Computed values

transition-state theory with Eckart tunneling on PW6B95-D3(BJ)//ωB97X-D3(BJ) run on Ta(CH3O)Br4 + CH3OH → Ta(CH3O)2Br3 + HBr (gas-phase protonolysis) (remark: the same calculation in ωB97M-V missed its lab check on rates; overstated, as the saddle lies below the reactants) finished: log10 of the rate constant in cm³ molecule⁻¹ s⁻¹ (100 °C, high-pressure limit) = -14.4, log10 of the rate constant in cm³ molecule⁻¹ s⁻¹ (200 °C, high-pressure limit) = -14.5, log10 of the rate constant in cm³ molecule⁻¹ s⁻¹ (300 °C, high-pressure limit) = -14.5, log10 of the rate constant in cm³ molecule⁻¹ s⁻¹ (400 °C, high-pressure limit) = -14.5
transition-state theory with Eckart tunneling on r2SCAN-D4//ωB97X-D3(BJ) run on gas-phase ligand exchange In(CH3)3 + Si(CH3)3(N(CH3)2) → In(N(CH3)2)(CH3)2 + Si(CH3)4 (remark: not checked against measurements) finished: log10 of the rate constant in cm³ molecule⁻¹ s⁻¹ (100 °C, high-pressure limit) = -35.1, log10 of the rate constant in cm³ molecule⁻¹ s⁻¹ (200 °C, high-pressure limit) = -31.5, log10 of the rate constant in cm³ molecule⁻¹ s⁻¹ (300 °C, high-pressure limit) = -29.0, log10 of the rate constant in cm³ molecule⁻¹ s⁻¹ (400 °C, high-pressure limit) = -27.3
transition-state theory with Eckart tunneling on ωB97M-V//ωB97X-D3(BJ) run on Ti(CH3)Cl3 + HI → TiCl3I + CH4 (gas-phase protonolysis) (remark: this method missed its lab check on rates) finished: log10 of the rate constant in cm³ molecule⁻¹ s⁻¹ (100 °C, high-pressure limit) = -24.2, log10 of the rate constant in cm³ molecule⁻¹ s⁻¹ (200 °C, high-pressure limit) = -22.0, log10 of the rate constant in cm³ molecule⁻¹ s⁻¹ (300 °C, high-pressure limit) = -20.5, log10 of the rate constant in cm³ molecule⁻¹ s⁻¹ (400 °C, high-pressure limit) = -19.5
transition-state theory with Eckart tunneling on PW6B95-D3(BJ)//ωB97X-D3(BJ) run on the gas-phase protolysis SiH2I2 + H2O2 → SiH2IOOH + HI (remark: the same calculation in ωB97M-V missed its lab check on rates; part of the path wasn't followed, so the barrier may be higher) finished: log10 of the rate constant in cm³ molecule⁻¹ s⁻¹ (100 °C, high-pressure limit) = -22.5, log10 of the rate constant in cm³ molecule⁻¹ s⁻¹ (200 °C, high-pressure limit) = -20.7, log10 of the rate constant in cm³ molecule⁻¹ s⁻¹ (300 °C, high-pressure limit) = -19.5, log10 of the rate constant in cm³ molecule⁻¹ s⁻¹ (400 °C, high-pressure limit) = -18.6
transition-state theory with Eckart tunneling on PBE0-D3(BJ)//ωB97X-D3(BJ) run on gas-phase insertion TaH3Cp2 + SiF2 → TaH2(SiHF2)Cp2 (remark: the same calculation in ωB97M-V missed its lab check on rates; overstated, as the saddle lies below the reactants; may be far slower at low pressure) finished: log10 of the rate constant in cm³ molecule⁻¹ s⁻¹ (100 °C, high-pressure limit) = -10.8, log10 of the rate constant in cm³ molecule⁻¹ s⁻¹ (200 °C, high-pressure limit) = -11.7, log10 of the rate constant in cm³ molecule⁻¹ s⁻¹ (300 °C, high-pressure limit) = -12.3, log10 of the rate constant in cm³ molecule⁻¹ s⁻¹ (400 °C, high-pressure limit) = -12.7
transition-state theory with Eckart tunneling on ωB97M-V//ωB97X-D3(BJ) run on gas-phase reaction Mo(MeCp)(CO)(NO) + SiH3NHSiH3 → MoH(N(SiH3)2)(MeCp)(CO)(NO), second reactant: a molecular model of an imide bridge; surface modeled: silicon nitride (remark: not checked against measurements; overstated, as the saddle lies below the reactants; the pair may be trapped as a complex) finished: log10 of the rate constant in cm³ molecule⁻¹ s⁻¹ (100 °C, high-pressure limit) = -14.1, log10 of the rate constant in cm³ molecule⁻¹ s⁻¹ (200 °C, high-pressure limit) = -14.5, log10 of the rate constant in cm³ molecule⁻¹ s⁻¹ (300 °C, high-pressure limit) = -14.7, log10 of the rate constant in cm³ molecule⁻¹ s⁻¹ (400 °C, high-pressure limit) = -14.8
transition-state theory with Eckart tunneling on PW6B95-D3(BJ)//ωB97X-D3(BJ) run on vapor-phase protolysis InCp + CH3SH → In(CH3S) + C5H6 (remark: the same calculation in ωB97M-V missed its lab check on rates) finished: log10 of the rate constant in cm³ molecule⁻¹ s⁻¹ (100 °C, high-pressure limit) = -22.2, log10 of the rate constant in cm³ molecule⁻¹ s⁻¹ (200 °C, high-pressure limit) = -20.4, log10 of the rate constant in cm³ molecule⁻¹ s⁻¹ (300 °C, high-pressure limit) = -19.2, log10 of the rate constant in cm³ molecule⁻¹ s⁻¹ (400 °C, high-pressure limit) = -18.3
transition-state theory with Eckart tunneling on PW6B95-D3(BJ)//ωB97X-D3(BJ) run on Sn(NH2)Cl3 + NH3 → Sn(NH2)2Cl2 + HCl (gas-phase protonolysis) (remark: the same calculation in ωB97M-V missed its lab check on rates) finished: log10 of the rate constant in cm³ molecule⁻¹ s⁻¹ (100 °C, high-pressure limit) = -20.8, log10 of the rate constant in cm³ molecule⁻¹ s⁻¹ (200 °C, high-pressure limit) = -19.3, log10 of the rate constant in cm³ molecule⁻¹ s⁻¹ (300 °C, high-pressure limit) = -18.3, log10 of the rate constant in cm³ molecule⁻¹ s⁻¹ (400 °C, high-pressure limit) = -17.6
transition-state theory with Eckart tunneling on r2SCAN-D4//ωB97X-D3(BJ) run on WOF3I + HI → WOF2I2 + HF (gas-phase protonolysis) (remark: the same calculation in ωB97M-V missed its lab check on rates) finished: log10 of the rate constant in cm³ molecule⁻¹ s⁻¹ (100 °C, high-pressure limit) = -20.2, log10 of the rate constant in cm³ molecule⁻¹ s⁻¹ (200 °C, high-pressure limit) = -18.9, log10 of the rate constant in cm³ molecule⁻¹ s⁻¹ (300 °C, high-pressure limit) = -18.0, log10 of the rate constant in cm³ molecule⁻¹ s⁻¹ (400 °C, high-pressure limit) = -17.4
transition-state theory with Eckart tunneling on CCSD(T)//ωB97X-D3(BJ) run on BBr2NH2 + NH3 → BBr(NH2)2 + HBr (gas-phase protonolysis) (remark: the same calculation in ωB97M-V missed its lab check on rates; its basis overbinds saddles with such heavy atoms, so the barrier is probably too low) finished: log10 of the rate constant in cm³ molecule⁻¹ s⁻¹ (100 °C, high-pressure limit) = -16.6, log10 of the rate constant in cm³ molecule⁻¹ s⁻¹ (200 °C, high-pressure limit) = -15.9, log10 of the rate constant in cm³ molecule⁻¹ s⁻¹ (300 °C, high-pressure limit) = -15.4, log10 of the rate constant in cm³ molecule⁻¹ s⁻¹ (400 °C, high-pressure limit) = -15.0
transition-state theory with Eckart tunneling on ωB97M-V//ωB97X-D3(BJ) run on SiH2Cl2 + H2 → SiH3Cl + HCl (gas-phase protonolysis) (remark: this method missed its lab check on rates) finished: log10 of the rate constant in cm³ molecule⁻¹ s⁻¹ (100 °C, high-pressure limit) = -42.6, log10 of the rate constant in cm³ molecule⁻¹ s⁻¹ (200 °C, high-pressure limit) = -36.1, log10 of the rate constant in cm³ molecule⁻¹ s⁻¹ (300 °C, high-pressure limit) = -31.8, log10 of the rate constant in cm³ molecule⁻¹ s⁻¹ (400 °C, high-pressure limit) = -28.8
transition-state theory with Eckart tunneling on r2SCAN-D4//ωB97X-D3(BJ) (ωB97X-V for some structures) run on the gas-phase abstraction Ni(tmeda)Cl2 + OH → Ni(CH3N(CH2)CH2CH2N(CH3)CH3)Cl2 + H2O, tmeda: tetramethylethylenediamine (remark: not checked against measurements; spin-contaminated) finished: log10 of the rate constant in cm³ molecule⁻¹ s⁻¹ (100 °C, high-pressure limit) = -9.3, log10 of the rate constant in cm³ molecule⁻¹ s⁻¹ (200 °C, high-pressure limit) = -9.4, log10 of the rate constant in cm³ molecule⁻¹ s⁻¹ (300 °C, high-pressure limit) = -9.9, log10 of the rate constant in cm³ molecule⁻¹ s⁻¹ (400 °C, high-pressure limit) = -10.4